[HSE06 fit to orders] copper metasilicate (CuSiO3) (space group No. 51), transition: Néel: Néel temperature in the mean-field approximation from a fit to HSE06 energies of magnetic configurations = 25 K, Curie-Weiss temperature from HSE06 energy mapping = 17 K, magnon bandwidth W from a fit to HSE06 energies of magnetic configurations = 24 meV, HSE06 magnon velocity vm by the energy-mapping method = 2.1 km/s
[DFT (r2SCAN)] SrTa3O4 (space group C2/m): average volume per atom = 14.5 Å^3/atom
[DFT (r2SCAN)] Co4CuC4 (space group No. 160): average volume per atom = 10.5 Å^3/atom
[DFT (r2SCAN)] Ca6La4Y2O15 (space group No. 12): average volume per atom = 15.2 Å^3/atom
[DFT (r2SCAN)] Sn3Si3Bi (space group No. 156): formation energy from the elements = 0.13 eV per atom
[DFT (r2SCAN)] NbMnC2 (space group No. 166) (remark: the magnetic order is undecided): site magnetic moment (max.) = 2.45 μB, magnetization = 0.66 T, modulus of the electron spin polarization P(EF) = 28 %, E(lowest non-FM order) − E(FM) = 4 meV per magnetic atom
[hybrid DFT (HSE06)] Fe2O(AsO4) (space group C2/c): calculated bandgap energy = 1.24 eV
[DFT (r2SCAN)] BeSiN2 (space group P-4m2): formation energy from the elements = -1.39 eV per atom
[hybrid DFT (HSE06)] BiIn2Te4 (space group I4/m): calculated bandgap energy = 0.95 eV
[DFT (r2SCAN)] Sc6Ni8Ru8Si7 (space group Fm-3m), (211) surface, no spin: surface formation energy = 2.29 J/m²
[r2SCAN+rVV10] LaCuSiTe4 (space group No. 40), spin polarisation off: average volume per atom = 30.0 Å^3/atom
[r2SCAN+DMFT at 600 K, paramagnetic] NiAl3O5 (space group No. 47), double counting: following, bands: r2scan, kelvin: 600: calculated energy gap of the paramagnetic state from dynamical mean-field theory = 1.5 eV, max. long-lived local moment mz (DMFT, PM phase) = 1.02 μB, largest equal-time local moment along one axis in DMFT = 1.13 μB
[DFT (r2SCAN)] FeCuAl2 (space group P4/mmm): bulk modulus K = 136 GPa
[hybrid DFT (HSE06)] Sr3ScInSb4 (space group No. 31): calculated bandgap energy = 1.11 eV
[DFT (r2SCAN)] Ag2MgO2 (space group P21/c): net magnetic moment μ = 0.00 μB/atom
[DFT (r2SCAN)] Mn2CoGeN (space group No. 123): formation energy from the elements = -0.23 eV per atom
[DFT (r2SCAN)] RbNaCoMnSe3 (space group No. 8) (remark: the magnetic order is undecided): site magnetic moment (max.) = 4.10 μB, magnetization = 0.12 T, E(lowest non-FM order) − E(FM) = -162 meV per magnetic atom
[r2SCAN+rVV10] InGeSb (space group P3): D_calc = 5.61 g/cm3, E_hull (compound itself excluded from the hull) = 47 meV/atom, crystal binding energy relative to isolated atoms = 3.25 eV per atom
[r2SCAN+rVV10] K4Mg2OsTaO6F6 (space group I4/mmm): formation energy from the elements = -2.92 eV per atom
[hybrid DFT (HSE06)] La2Re3O9 (space group No. 176): average volume per atom = 13.2 Å^3/atom
[r2SCAN+rVV10] RuPoBr6 (space group P-1): formation energy from the elements = -0.37 eV per atom
[PBEsol+DMFT at 600 K with a fixed double counting] Rb3TlCu2Ti3Se8 (space group No. 166), double counting: fixed, bands: pbesol, kelvin: 600: minimum of the magnetic-ion character at the VBM and at the CBM (DMFT, 0 if gapless or if the gap is set by a wide band) = 0.00 %
[r2SCAN+rVV10] Mn2GeTaSe6 (space group No. 2) (remark: the magnetic order is undecided): net magnetic moment μ = 0.01 μB/atom
[DFT (r2SCAN)] PbCuO2 (space group No. 74): D_calc = 8.87 g/cm3, E_hull (compound itself excluded from the hull) = 37 meV/atom, crystal binding energy relative to isolated atoms = 4.07 eV per atom